Calculated properties

crystal	space group	functional	incompressibility [GPa]
monoclinic BaPbS₂ (barium lead sulfide)	C2/c, No. 15	r²SCAN+rVV10	38